[r²SCAN] Er2SiO4S (Cmce, #64): frequency of the highest polar LO mode = 1034 1/cm
[r2SCAN+rVV10] Al2Sr3As4 (C2/c, #15), T/K = 600: 50% thermal conductivity accumulation frequency = 39 1/cm, 90% thermal conductivity accumulation frequency = 124 1/cm
[r2SCAN with spin–orbit coupling] BaSiTe3 (P-1), holes (remark: The undoped crystal's own electrons and holes change the coefficient by 10 μV/K or more up to 10¹⁸ per cm³ at 900 K, and the second set's often at heavier doping and lower temperature too. Those values hang on the gap, and on giving electrons and holes the same relaxation time. r2SCAN usually makes a gap too narrow. HSE06 gives these bands a gap of 1.43 eV): thermopower S with 1e+18 carriers/cm³ at 900 K = 581 μV/K, thermopower S with 1e+19 carriers/cm³ at 900 K = 486 μV/K, thermopower S with 1e+20 carriers/cm³ at 900 K = 292 μV/K, thermopower S with 1e+21 carriers/cm³ at 900 K = 110 μV/K
[r²SCAN] GaPt2Zr2Sb (I-42d, #122): root mean square atomic displacement (Zr, ∥ c, 298 K) = 0.063 Å, u_rms of Zr perpendicular to c at 298 K = 0.064 Å, root mean square atomic displacement (Pt, ∥ c, 298 K) = 0.066 Å, u_rms of Pt perpendicular to c at 298 K = 0.066 Å, root mean square atomic displacement (Ga, ∥ c, 298 K) = 0.073 Å, u_rms of Ga perpendicular to c at 298 K = 0.077 Å